First-principles data

Mg₃SSe₂ [#71], (0 1 0) facet, 10.7 Å thick layer; HISS; calculated Eg: 3.4 eV
Ti2PdN [R-3m], (11-20) surface, 4.4 Å film; HISS; calculated Eg: 0.0 eV
Hf2PdCu2 [P4/mbm], (101) surface, 12.3 Å film; GGA-PBEsol; calculated Eg: 0.0 eV
Mg₂RhAu intermetallic [#123], (1 1 0) facet, 6.9 Å thick layer; r²SCAN; calculated Eg: 0.0 eV
barium ruthenium phosphide BaRuP [#129], (1 0 1) facet, 7.4 Å thick layer; GGA-PBEsol; calculated Eg: 0.0 eV
tantalum boride Ta₃B₂, (101)-oriented film, approximately 9 Å thick; HISS; calculated Eg: 0.0 eV
NaNpCO₅ [#31], (1 0 0) facet, 12.2 Å thick layer; HSEsol; calculated Eg: 0.9 eV
Ca₂NCl [#194]; HISS; calculated Eg: 4.2 eV
Co₄CuAl₅ intermetallic [#123]; HSE12s; calculated Eg: 0.0 eV
MgAuCu₂ intermetallic [#139], (1 0 0) facet, 5.8 Å thick layer; GGA-PBEsol; calculated Eg: 0.0 eV
LiCaSn intermetallic [#187], (112̄0) facet, 7.3 Å thick layer; HSE06; calculated Eg: 0.0 eV
CdAl₄Sb₄Se [#8]; HSE06; calculated Eg: 1.5 eV
SnSi₄Ge₄C [#1]; SCAN+rVV10; calculated Eg: 0.0 eV
Mg₂Rh₂Al intermetallic [#127], (1 0 0) facet, 12.6 Å thick layer; rMS-RPBEl; calculated Eg: 0.0 eV
Ti₄VGa₅ intermetallic [#123], (1 1 0) facet, 5.8 Å thick layer; r²SCAN (remark: doubtful); calculated Eg: 0.0 eV
Ba₂AuCu intermetallic [#160]; HSE06; calculated Eg: 0.0 eV
indium aluminum sulfide InAlS₃ [#12]; HISS+SOC; calculated Eg: 3.0 eV
Ti₄VIr₃ intermetallic [#139], (1 0 0) facet, 4.3 Å thick layer; r2SCAN+SOC (remark: doubtful); calculated Eg: 0.0 eV
tin selenide Sn₃Se₄ [#166], ultrathin sheet, layer count 1; HSE12s; calculated Eg: 0.0 eV
WRh intermetallic [#51], (1 0 0) facet, 13.2 Å thick layer; r²SCAN; calculated Eg: 0.0 eV [measured: bulk WRh (phase not stated): band gap 0 eV (a metal, no gap)]
InTaOBr4 [C2]; HSE06; calculated Eg: 1.5 eV
YScZnIn intermetallic [#216]; LDA; calculated Eg: 0.0 eV
Ru₅Rh intermetallic, (100)-oriented film, ~12 Å thick ({10-11} of the parent hexagonal lattice), outermost Ru replaced by Ag; r²SCAN; calculated Eg: 0.0 eV
Ca2RuH6 [Fm-3m], (111) surface, 16.4 Å film; GW (G0W0@r2SCAN); calculated Eg: 4.0 eV
NiCu8 [I4/mmm], (001) surface, 5.3 Å film; HSE06; calculated Eg: 0.0 eV
ScRhCu₂ intermetallic [#139], (1 0 0) facet, 5.5 Å thick layer; LDA; calculated Eg: 0.0 eV
CaAu₂AgAl₂ intermetallic [#164], (112̄0) facet, 4.4 Å thick layer; GGA-PBEsol; calculated Eg: 0.0 eV
CaBiSbO₄ [#12]; GW (G0W0@HSE06); calculated Eg: 3.5 eV
Au₈Ag₃ intermetallic [#12]; r²SCAN; calculated Eg: 0.0 eV
Y2CN2O2 [P-3m1], (11-20) surface, 5.5 Å film; HSE06; calculated Eg: 3.7 eV
Nb₂IrPd intermetallic [#123]; HSE06; calculated Eg: 0.0 eV
LiTiPtGa intermetallic [#129]; LAK; calculated Eg: 0.0 eV